First-principles data

With r2SCAN+rVV10, we obtain for an M-phase (P21/c) ZrO2 (111) film with 6 layers of metal ions and vacuum on both sides (bare, doped with 2 N for O and 1 O vacancy per 49 Å² cell, dopants in the middle layers) (remark: not checked against measurements) an average bond-vector distortion on doping, cation layer 1 from the surface, two-face average of 0.04 Å, an average bond-vector distortion on doping, cation layer 2 from the surface, two-face average of 0.07 Å and an average bond-vector distortion on doping, cation layer 3 from the surface, two-face average of 0.27 Å. Calculations on an O atom (bonded to 4 In; 3.81 Å from the defect) at interstitial H (charge +1; as a hydroxyl; nearest metals Zn at 2.3 Å, In at 2.4 Å, In at 2.4 Å, In at 2.6 Å and In at 3.7 Å) in amorphous indium-zinc oxide (5:1 In:Zn) with LAK on r2SCAN geometries (remark: such values missed their lab check; a learned potential made the glass) yield a ¹⁷O C_Q of 1.41 MHz. With DFT-r2SCAN, we obtain for an O atom (bonded to 2 Ga and 1 Zn; 3.75 Å from the defect) at an O vacancy holding one H (charge -1; as H on metal; the missing O was bonded to 3 Ga; nearest metals Ga at 1.8 Å, Ga at 1.8 Å, Ga at 2.5 Å, Ga at 3.4 Å and Ga at 3.7 Å) in amorphous gallium-zinc oxide (5:1 Ga:Zn) (remark: such values missed their lab check; a learned potential made the glass; metals trap two of the electrons) a ¹⁷O C_Q of 4.57 MHz and an EFG tensor asymmetry of 0.55. With HSE06 on r2SCAN+rVV10 geometries, we obtain for Li and Hf co-doped wurtzite AlN (8.33% and 16.7% of cation sites, respectively) (zero pressure, single Al36Hf8Li4N48 SQS realization, lowest switching path found with all atoms free to move independently, 48 f.u.) a theoretical band gap (at the transition state) of 2.35 eV. With PBEsol on HSE06 geometries, we obtain for F on O's site next to Ti on Hf's site in HfZrO4 (Pc) (polar orthorhombic phase, Hf and Zr in alternate (001) planes, charge 0, spin 1/2, on the O site with 2 Hf and 1 Zr at a mean 2.11 Å, about C1 symmetry, nucleus: O with 1 Hf at 2.02 Å, 1 Zr at 2.11 Å and 1 Ti at 2.12 Å, 2.12 Å from the atom with the most spin) an isotropic ¹⁷O hyperfine constant A_iso of 3.13 MHz, a ¹⁷O dipolar hyperfine coupling T (A∥ = a_iso + 2T) of -2.02 MHz, a ¹⁷O quadrupolar coupling constant CQ of 1.54 MHz and an atomic spin population (Voronoi partitioning) of 0.019 electrons. With CCSD(T)//ωB97X-D3(BJ), we obtain for the gas-phase oxidative addition Rh(EtCp) + HBr → RhH(EtCp)Br (remark: the same calculation in ωB97M-V missed its lab check on transition metals' reaction enthalpies) a reaction enthalpy ΔHr (298 K) of -249.6 kJ/mol. With TASK on r2SCAN geometries, we obtain for SiGe:Cd (F-43m, N_Cd = 7.3×10²⁰ cm⁻³, 3.12% of Si sites) (ordered-alloy model without spin-orbit coupling, periodic arrangement of neutral dopant atoms, undoped bulk r2SCAN cell dimensions) (remark: not checked against measurements) a theoretical host Eg without dopants of 1.105 eV. Calculations on the magnesium-carbon pair (Mg_Si–C_i) in 4H-SiC (#186) (4H polytype, charge +1, spin 1/2, on the quasi-cubic site of Si, about Cs symmetry, nucleus: Mg with 5 C at 1.89 to 2.11 Å and 3 Si at 2.32 to 2.55 Å, part of the defect, 1.91 Å from the atom with the most spin) with DFT-HSE06 (remark: the isotropic part lacks core polarization) yield an isotropic hyperfine constant a(²⁵Mg) of -3.21 MHz and an anisotropic ²⁵Mg hyperfine coupling constant b (A∥ = a + 2b) of -1.62 MHz.